compound	symmetry	case	method	remark	result	measured
BiSeCl	Pnma	-	rev-vdW-DF2	-	volume 28.0 Å3/atom	-
Fe2Rh8Zn2Sn3Pb	I4/mmm	-	PBEsol	-	E<sub>f</sub> -0.29 eV/atom	-
YSc<sub>4</sub>Pd<sub>5</sub> (101) surface	P4/mmm	film 9.8 angstroms in thickness	r²SCAN	-	density of electronic states g(E) within roughly 0.2 eV on either side of the Fermi level 0.621 states/eV per atom	-
Mg<sub>4</sub>ZrTiO<sub>8</sub>	P-1	-	PBEsol	-	volume 12.2 Å3/atom	-
Ni<sub>3</sub>Fe	P6<sub>3</sub>/mmc	-	r²SCAN+rVV10	-	magnetic moment per atom 1.31 μB/atom	Ni3Fe (Cu3Au type, Pm-3m): saturation moment per atom = 1.2 μB (0 K, ordered state)
TaW2Mo8	C2/m	-	PBEsol	-	Debye temperature Θ<sub>D</sub> from the average sound velocity 430.6 K	-
Al<sub>6</sub>PAs<sub>5</sub> (010) surface	Cm	film 18.0 angstroms in thickness	r²SCAN+D3(BJ)	-	valence band maximum below the vacuum level 5.69 eV	-
Ti<sub>5</sub>MoMn<sub>6</sub> (001) surface	Immm	film 18.7 angstroms in thickness	r²SCAN	doubtful	E<sub>vac</sub> − E<sub>F</sub> 4.47 eV	-
TiNb	Pm-3m	-	PBEsol+DMFT	-	theoretical bandgap energy 0.00 eV	-
HfNiGe (11-20) surface	P6<sub>3</sub>mc	film 8.1 angstroms in thickness	TM	-	density of electronic states g(E) within roughly 0.2 eV on either side of the Fermi level 0.662 states/eV per atom	-
Mg3La4Ge	P4/mmm	(110) surface, 13.9 Å film	HSE12s	-	density of electronic states g(E) within roughly 0.2 eV on either side of the Fermi level 0.773 states/eV per atom	-
Ca<sub>4</sub>Ni	R-3m	-	r²SCAN+rVV10	-	density of electronic states g(E) within roughly 0.4 eV on either side of the Fermi level 0.682 states/eV per atom	-